Compound	System	Method	Remark	Result
phosphorus substituting for nickel at the coincidence interface between Si-terminated NiSi2(111) and Si-terminated 3C-SiC(111)	most stable site, one solute atom per 1.13 nm², matched at 9:13 surface cells, rotated by 13.9°, SiC strained by 2.9% and 2.9%	DFT (r2SCAN)	an idealized interface, with no sites tried inside the SiC	nearest Si neighbor distance of the P solute 2.19 angstrom; net atomic charge of the P solute (Bader) -1.66 e; volume of the Voronoi polyhedron around the P solute 14.7 Å3
P replacing Ti at the bilayer graphene/C54 TiSi2(001) coincidence interface	most stable site, one solute atom per 0.59 nm², matched at 1:4 surface cells, rotated by 0.1°, graphene strained by -2.8% and -3.4%, with a the shortest axis and c the longest	r²SCAN+rVV10	an idealized interface, with no sites tried inside the graphene	nearest Si neighbor distance of the P solute 2.37 angstrom; nearest Ti neighbor distance of the P solute 2.50 angstrom; net atomic charge of the P solute (Bader) -1.12 e; volume of the Voronoi polyhedron around the P solute 17.2 Å3